Computed values

Q: What does the study of adsorption in HSE06+D4 (starting from r2SCAN+rVV10's structures) give for the (001) surface of ReTe2 (P-1)?
A: The energy of adsorption of CO from the D4-corrected HSE06 hybrid functional is -0.15 eV.

Task: estimate the the study of adsorption in HSE06+D4 (starting from r2SCAN's structures) result for the CuBiBr<sub>4</sub> (110) surface (P4<sub>1</sub>22, No. 91) (slab: large).
Answer: energy of adsorption of CO from the D4-corrected HSE06 hybrid functional -0.67 eV

Q: What does the study of adsorption in HSE06+D4 (starting from r2SCAN's structures) give for the ZnCuAgSiS<sub>4</sub> (010) surface (Pc, No. 7)?
A: The energy of adsorption of CO from the D4-corrected HSE06 hybrid functional is -0.72 eV.

Q: What does the study of adsorption in HSE06+D4 (starting from r2SCAN's structures) give for the Ruddlesden-Popper strontium orthotitanate (001) surface (I4/mmm, No. 139)?
A: The energy of adsorption of CO from the D4-corrected HSE06 hybrid functional is -0.52 eV.

Q: What does the study of adsorption in HSE06+D4 (starting from r2SCAN's structures) give for the trirutile nickel tantalate (110) surface (slab: large)?
A: The energy of adsorption of CO from the D4-corrected HSE06 hybrid functional is -0.80 eV.

Task: estimate the the study of adsorption in HSE06+D4 (starting from r2SCAN+rVV10's structures) result for the GaCuSiTe<sub>4</sub> (010) surface (Pc, No. 7) (slab: large).
Answer: energy of adsorption of CO from the D4-corrected HSE06 hybrid functional -0.07 eV

Task: estimate the the study of adsorption in HSE06+D4 (starting from r2SCAN+rVV10's structures) result for the Ruddlesden–Popper Sn<sub>2</sub>Ba<sub>3</sub>O<sub>7</sub> (001) surface.
Answer: energy of adsorption of CO from the D4-corrected HSE06 hybrid functional -0.26 eV

Q: What does the study of adsorption in HSE06+D4 (starting from r2SCAN's structures) give for the CrAlZnS<sub>4</sub> (110) surface (P4<sub>1</sub>22, No. 91)?
A: The energy of adsorption of CO from the D4-corrected HSE06 hybrid functional is -0.87 eV.